First-principles data

tetragonal PbSn (space group P4/mmm), 3:3 superlattice | PBE (remark: doubtful) | density of states within about 0.4 eV of the Fermi level 0.534 states/eV per atom
orthorhombic CaLaPbSn5 (space group Pmm2), 1:1 superlattice | PBEsol | density of states within about 0.4 eV of the Fermi level 0.470 states/eV per atom
Ta2Nb4C3N3 (space group Pm), 1 + 1 superlattice | WC | density of states within about 0.4 eV of the Fermi level 0.531 states/eV per atom
hexagonal MoRe6W (space group P-6m2), 1:1 superlattice | MS2 | density of states within about 0.4 eV of the Fermi level 0.964 states/eV per atom